First-principles data

Calculations on the (110) surface of MgHN in Ama2 (8.8 Å film) with DFT-r2SCAN yield a specific surface energy of 1.09 J/m^2.

Calculations on the orthorhombic ZrSnS4(110) surface in Imma (5.1 Å thick film) with rSCAN (remark: doubtful: it includes the strain energy of another functional's geometry) yield a specific surface energy of 0.40 J/m^2.

With DFT-r2SCAN, we obtain for the (100) surface of SrCa5Zn6 in Cmmm (7.8 Å film) a specific surface energy of 0.74 J/m^2.

Calculations on the tetragonal Nb2Rh2InSb(110) surface in I-42d (6.5 Å thick film) with WC (remark: doubtful: it includes the strain energy of another functional's geometry) yield a specific surface energy of 2.11 J/m^2.